Computed values

SrPdCu (Imma) by r²SCAN -> density 7.37 g/cm³, energy above competing phases 47 meV/atom, cohesive energy 3.62 eV/atom, states at Fermi level 0.26 per eV per atom
Zr2TaC2 (C2/c) by r²SCAN -> density 8.71 g/cm³, cohesive energy 7.73 eV/atom, states at Fermi level 0.32 per eV per atom